Calculated properties

When a Zn atom (neighbours O at 1.90, 1.96 and 1.99 Å; nearest metal Zn at 2.64 Å; 1.96 Å from the defect) at an O vacancy (charge +1; the missing O was bonded to 4 Zn; nearest metals Zn at 1.9 Å, Zn at 2.0 Å, Zn at 2.8 Å, Zn at 2.9 Å and Zn at 3.2 Å) in amorphous mixed oxide of indium, gallium and zinc in the atomic proportions 1:3:6 is calculated with DFT-r2SCAN (remark: a learned potential made the glass; this form is never the stable one in HSE06), the Ns↑ − Ns↓ in the atom's PAW sphere is 0.053 electrons, the on-site p spin magnetisation within the PAW radius is 0.049 electrons and the spin-up minus spin-down d occupation in the atom's PAW sphere is 0.012 electrons.
We ran HSE06 on r²SCAN geometries on an In atom (neighbours O at 2.08, 2.11, 2.17, 2.17, 2.29 and 2.59 Å; nearest metal In at 3.18 Å; 5.01 Å from the defect) at an O vacancy (charge +1; the missing O was bonded to 4 In; nearest metals In at 2.2 Å, In at 2.3 Å, In at 2.5 Å, In at 2.5 Å and Ga at 3.5 Å) in amorphous InGaZnO4 of low density (5.53 g/cm³) (remark: a learned potential made the glass; this form is never the stable one in HSE06) and found that its Ns↑ − Ns↓ in the atom's PAW sphere is 0.003 electrons, its on-site p spin magnetisation within the PAW radius is 0.002 electrons and its spin-up minus spin-down d occupation in the atom's PAW sphere is 0.001 electrons.
When an O atom (neighbours Ga at 1.82 Å (which has 3 O), Ga at 2.04 Å (5 O), In at 2.14 Å (5 O); 3.03 Å from the defect) at an O vacancy (charge +1; the missing O was bonded to 3 Ga; nearest metals Ga at 1.8 Å, Ga at 2.2 Å, Ga at 2.4 Å, Ga at 3.4 Å and Ga at 3.5 Å) in amorphous In-Ga mixed oxide with a molar In-to-Ga ratio of 1:5 is calculated with DFT-r2SCAN (remark: a learned potential made the glass; this form is never the stable one in HSE06), the Ns↑ − Ns↓ in the atom's PAW sphere is 0.004 electrons and the on-site p spin magnetisation within the PAW radius is 0.060 electrons.
We ran LAK on r²SCAN geometries on a Ga atom (neighbours O at 1.82, 1.88 and 1.88 Å; nearest metal Ga at 3.15 Å; 1.83 Å from the defect) with the most spin in its sphere at an O vacancy (charge +1; the missing O was bonded to 3 Ga; nearest metals Ga at 1.8 Å, Ga at 1.9 Å, Ga at 2.2 Å, Ga at 3.4 Å and Ga at 3.5 Å) in amorphous form of Ga2O3 (remark: a learned potential made the glass; this form is never the stable one in HSE06) and found that its Ns↑ − Ns↓ in the atom's PAW sphere is 0.130 electrons, its on-site p spin magnetisation within the PAW radius is 0.116 electrons and its spin-up minus spin-down d occupation in the atom's PAW sphere is 0.005 electrons.
When a Zn atom (neighbours O at 2.01, 2.01 and 2.13 Å; nearest metal Ga at 2.68 Å; 3.33 Å from the defect) at an O vacancy holding one H (charge 0; as H on metal; the missing O was bonded to 2 Ga and 2 Zn; nearest metals Ga at 1.8 Å, Zn at 2.6 Å, Zn at 2.8 Å, Zn at 3.3 Å and Ga at 3.4 Å) in amorphous Ga-Zn mixed oxide with a molar Ga-to-Zn ratio of 1:2 is calculated with HSE06 on r²SCAN geometries (remark: a learned potential made the glass; this form is never the stable one in HSE06), the Ns↑ − Ns↓ in the atom's PAW sphere is 0.061 electrons, the on-site p spin magnetisation within the PAW radius is 0.053 electrons and the spin-up minus spin-down d occupation in the atom's PAW sphere is 0.011 electrons.
We ran DFT-r2SCAN on a Ga atom (neighbours O at 1.81, 1.83 and 1.84 Å; nearest metal Ga at 3.16 Å; 1.81 Å from the defect) with the most spin in its sphere at an O vacancy (charge +1; the missing O was bonded to 1 Ga and 3 Zn; nearest metals Ga at 1.8 Å, Zn at 2.1 Å, Zn at 2.2 Å, Zn at 2.2 Å and In at 2.9 Å) in amorphous In-Ga-Zn oxide (In:Ga:Zn = 1:1:2) (remark: a learned potential made the glass; it may ionize in a larger cell; this form is never the stable one in HSE06) and found that its Ns↑ − Ns↓ in the atom's PAW sphere is 0.048 electrons, its on-site p spin magnetisation within the PAW radius is 0.055 electrons and its spin-up minus spin-down d occupation in the atom's PAW sphere is 0.015 electrons.
We ran LAK on r²SCAN geometries on a Zn atom (neighbours O at 1.93, 2.05, 2.12 and 2.13 Å; H at 1.70 Å; nearest metal Zn at 3.04 Å; 1.7 Å from the defect) at interstitial H (charge 0; as H on metal; nearest metals Zn at 1.7 Å, Zn at 1.7 Å, Ga at 2.9 Å, Zn at 3.0 Å and Zn at 3.1 Å) in amorphous Ga-Zn mixed oxide with a molar Ga-to-Zn ratio of 1:5 (remark: a learned potential made the glass; the structure isn't a minimum in HSE06; this form is never the stable one in HSE06) and found that its Ns↑ − Ns↓ in the atom's PAW sphere is -0.008 electrons, its on-site p spin magnetisation within the PAW radius is -0.011 electrons and its spin-up minus spin-down d occupation in the atom's PAW sphere is 0.100 electrons.
We ran HSE06 on r²SCAN geometries on an In atom (neighbours O at 2.07, 2.13, 2.16, 2.29, 2.34, 2.35 and 2.63 Å; nearest metal In at 3.20 Å; 5.88 Å from the defect) at an O vacancy (charge +1; the missing O was bonded to 2 In, 1 Ga and 1 Zn; nearest metals Zn at 1.6 Å, In at 1.9 Å, In at 2.4 Å, Ga at 2.6 Å and Ga at 3.7 Å) in amorphous mixed oxide of indium, gallium and zinc in the atomic proportions 2:3:1 (remark: a learned potential made the glass; it may ionize in a larger cell; this form is never the stable one in HSE06) and found that its Ns↑ − Ns↓ in the atom's PAW sphere is 0.003 electrons, its on-site p spin magnetisation within the PAW radius is 0.001 electrons and its spin-up minus spin-down d occupation in the atom's PAW sphere is 0.000 electrons.
When an In atom (neighbours O at 2.09, 2.12, 2.19, 2.20, 2.33 and 2.38 Å; nearest metal Ga at 3.26 Å; 6.25 Å from the defect) at an O vacancy holding one H (charge 0; as H on metal; the missing O was bonded to 1 In and 2 Ga; nearest metals Ga at 1.6 Å, Ga at 1.7 Å, In at 2.9 Å, Ga at 3.1 Å and Ga at 3.2 Å) in amorphous In-Ga mixed oxide with a molar In-to-Ga ratio of 1:2 is calculated with HSE06 on r²SCAN geometries (remark: a learned potential made the glass; this form is never the stable one in HSE06), the Ns↑ − Ns↓ in the atom's PAW sphere is 0.002 electrons, the on-site p spin magnetisation within the PAW radius is 0.002 electrons and the spin-up minus spin-down d occupation in the atom's PAW sphere is 0.001 electrons.
We ran HSE06 on r²SCAN geometries on an In atom (neighbours O at 2.14, 2.15, 2.15, 2.15, 2.19 and 2.23 Å; nearest metal Zn at 2.88 Å; 4.49 Å from the defect) at interstitial H (charge 0; as H on metal; nearest metals Zn at 1.7 Å, In at 2.1 Å, Zn at 3.0 Å, Zn at 3.3 Å and In at 3.4 Å) in amorphous In-Zn oxide (In:Zn = 2:1) (remark: a learned potential made the glass; the structure isn't a minimum in HSE06; this form is never the stable one in HSE06) and found that its Ns↑ − Ns↓ in the atom's PAW sphere is -0.001 electrons, its on-site p spin magnetisation within the PAW radius is 0.000 electrons and its spin-up minus spin-down d occupation in the atom's PAW sphere is 0.001 electrons.
When a Ga atom (neighbours O at 1.82, 1.86 and 1.87 Å; nearest metal Ga at 2.80 Å; 1.78 Å from the defect) at an O vacancy holding one H (charge 0; as H on metal; the missing O was bonded to 2 Ga and 1 Zn; nearest metals Ga at 1.6 Å, Ga at 1.8 Å, Zn at 2.1 Å, Ga at 3.2 Å and Ga at 3.3 Å) in amorphous Ga-Zn oxide (Ga:Zn = 2:1) is calculated with HSE06 on r²SCAN geometries (remark: a learned potential made the glass; this form is never the stable one in HSE06), the Ns↑ − Ns↓ in the atom's PAW sphere is 0.044 electrons, the on-site p spin magnetisation within the PAW radius is 0.074 electrons and the spin-up minus spin-down d occupation in the atom's PAW sphere is 0.018 electrons.
We ran HSE06 on r²SCAN geometries on a Zn atom (neighbours O at 1.89, 1.92, 2.02 and 2.16 Å; nearest metal Zn at 2.66 Å; 2.46 Å from the defect) at an O vacancy (charge +1; the missing O was bonded to 1 In and 2 Zn; nearest metals In at 1.4 Å, Zn at 2.5 Å, Zn at 2.8 Å, In at 3.0 Å and Zn at 3.2 Å) in amorphous mixed oxide of indium, gallium and zinc in the atomic proportions 2:1:3 (remark: a learned potential made the glass; this form is never the stable one in HSE06) and found that its Ns↑ − Ns↓ in the atom's PAW sphere is -0.001 electrons, its on-site p spin magnetisation within the PAW radius is 0.000 electrons and its spin-up minus spin-down d occupation in the atom's PAW sphere is 0.005 electrons.
We ran LAK on r²SCAN geometries on an O atom (neighbours Ga at 1.80 Å (which has 3 O), Zn at 1.94 Å (4 O), Zn at 2.01 Å (4 O); 1.85 Å from the defect) at an O vacancy (charge +1; the missing O was bonded to 2 Ga and 1 Zn; nearest metals Ga at 1.6 Å, Ga at 1.9 Å, Zn at 2.1 Å, Zn at 3.8 Å and Ga at 3.8 Å) in amorphous mixed oxide of indium, gallium and zinc in the atomic proportions 1:3:2 (remark: a learned potential made the glass; this form is never the stable one in HSE06) and found that its Ns↑ − Ns↓ in the atom's PAW sphere is 0.006 electrons and its on-site p spin magnetisation within the PAW radius is 0.070 electrons.
When an O atom (neighbours Ga at 1.86 Å (which has 3 O), Ga at 1.96 Å (4 O), In at 2.17 Å (6 O), Zn at 2.34 Å (5 O); 3.02 Å from the defect) at an O vacancy (charge +1; the missing O was bonded to 1 In, 2 Ga and 1 Zn; nearest metals Ga at 1.8 Å, Zn at 2.3 Å, Ga at 2.4 Å, In at 2.5 Å and Ga at 3.6 Å) in amorphous mixed oxide of indium, gallium and zinc in the atomic proportions 1:2:1 is calculated with HSE06 on r²SCAN geometries (remark: a learned potential made the glass; this form is never the stable one in HSE06), the Ns↑ − Ns↓ in the atom's PAW sphere is 0.005 electrons and the on-site p spin magnetisation within the PAW radius is 0.054 electrons.
When an O atom (neighbours Zn at 2.00 Å (which has 4 O), Zn at 2.01 Å (4 O), In at 2.14 Å (5 O), In at 2.21 Å (4 O); 2.61 Å from the defect) at an O vacancy (charge +1; the missing O was bonded to 2 In and 2 Zn; nearest metals In at 2.0 Å, Zn at 2.1 Å, In at 2.5 Å, Zn at 2.6 Å and Zn at 3.4 Å) in amorphous In-Zn mixed oxide with a molar In-to-Zn ratio of 1:5 is calculated with DFT-r2SCAN (remark: a learned potential made the glass; it may ionize in a larger cell; this form is never the stable one in HSE06), the Ns↑ − Ns↓ in the atom's PAW sphere is 0.007 electrons and the on-site p spin magnetisation within the PAW radius is 0.055 electrons.
When a Ga atom (neighbours O at 1.85, 1.85, 1.93 and 1.96 Å; nearest metal In at 3.05 Å; 1.97 Å from the defect) at an O vacancy holding one H (charge 0; as H on metal; the missing O was bonded to 1 In and 2 Ga; nearest metals In at 1.6 Å, Ga at 2.0 Å, Ga at 2.7 Å, Ga at 3.5 Å and In at 3.7 Å) in amorphous In-Ga oxide (In:Ga = 1:1) is calculated with LAK on r²SCAN geometries (remark: a learned potential made the glass; this form is never the stable one in HSE06), the Ns↑ − Ns↓ in the atom's PAW sphere is 0.004 electrons, the on-site p spin magnetisation within the PAW radius is 0.017 electrons and the spin-up minus spin-down d occupation in the atom's PAW sphere is 0.012 electrons.